First-principles data

Compound & Space group & Case & Theory & Result \\
\hline
Er$_3$Si$_2$Zn$_6$ & #166 & - & a learned potential, on a structure that the potential relaxed and DFT didn't & volume by a learned potential, on a structure that it relaxed and DFT didn't 18.24 Å³ per atom; formation energy by a learned potential, on a structure that it relaxed and DFT didn't -0.438 eV per atom; energy above rivals by a learned potential, on a structure that it relaxed and DFT didn't 43 meV per atom \\
Ni$_2$Sc$_5$Sn & #140 & - & r²SCAN & theoretical band gap 0.0 eV \\
MgNa$_2$Si & #194 & elements: metals & r²SCAN & energy of the cheapest swap of two unlike atoms 0.74 eV \\
BPd$_6$Sc$_2$ & #166 & - & r²SCAN & density 9.11 g/cm³; energy above competing phases -20 meV/atom; cohesive energy 5.12 eV/atom; states at Fermi level 0.41 per eV per atom \\
Li6O(AsO4)Cl & F-43m & - & r²SCAN & volume 11 Å³ per atom \\
SbSe$_6$Si$_2$Tl & #2 & - & r2SCAN+rVV10 & theoretical band gap 2.1 eV \\
Mg$_4$N$_4$Zr & #13 & - & r²SCAN & shear modulus 68 GPa; Young's modulus 172 GPa \\
N$_2$ScZr(110) surface & #123 & - & r²SCAN & work function 2.0 eV \\
BSb$_2$Ti$_3$Zr$_3$ & #189 & - & r²SCAN & bulk modulus 130 GPa \\
As$_4$Be$_2$SiSn & #17 & - & HSE & theoretical least direct gap 1.36 eV; theoretical band gap with spin-orbit coupling 1.29 eV \\
Cd$_3$HgSe$_4$Te$_2$Zn$_2$ & #6 & - & r2SCAN+rVV10 & formation energy -0.6 eV per atom \\
AgF$_2$InO & #62 & - & r2SCAN+rVV10 & theoretical band gap 0.6 eV \\